| compound | space group | theory | result |
|---|---|---|---|
| cubic SnCaCs$_2$Cl$_6$ | Fm$\bar{3}$m | r²SCAN+rVV10 | highest Cl NQR frequency 5.69 MHz |
| cubic VRh$_3$S$_4$ | P$\bar{4}$3m | r2SCAN | highest S NQR frequency 9.14 MHz |
| trigonal LiCsSbCl$_6$ | P312 | r²SCAN+rVV10 | highest Cl NQR frequency 17.0 MHz |
| K2PdHgH6 | Fm-3m | r2SCAN | highest H NQR frequency 0.051 MHz |
| cubic NaCs$_2$AsCl$_6$ | Fm$\bar{3}$m | r²SCAN+rVV10 | highest Cl NQR frequency 13.4 MHz |
| Sc4C2PS | P-6m2 | r2SCAN | highest S NQR frequency 1.76 MHz |
| cubic NpInK$_2$O$_6$ | Fm$\bar{3}$m | r2SCAN | highest O NQR frequency 1.20 MHz |
| double perovskite LuNaCs$_2$Cl$_6$ | - | r²SCAN+rVV10 | highest Cl NQR frequency 4.06 MHz |
| cubic ordered RbIn$_{0.5}$Ga$_{0.5}$Br$_3$ | Fm$\bar{3}$m | r²SCAN+rVV10 | highest Br NQR frequency 105 MHz |
| cubic RuNpBa$_2$O$_6$ | Fm$\bar{3}$m | r²SCAN+U | highest O NQR frequency 0.868 MHz |